Calculated properties

Calculations on SrCu2TiS4 [Ama2] with r2SCAN+rVV10 yield a total magnetic moment per atom of 0.0 μ_B/atom. Calculations on AgIn3Sb2Te2 [P-4m2] with r2SCAN+rVV10 yield a total magnetic moment per atom of 0.0 μ_B/atom. With DFT-HSE06, we obtain for NaBiNiWO6 [R3] a total magnetic moment per atom of 0.0 μ_B/atom. With DFT-r2SCAN, we obtain for Mn6GeSi [P4/mmm] a total magnetic moment per atom of 0.3 μ_B/atom.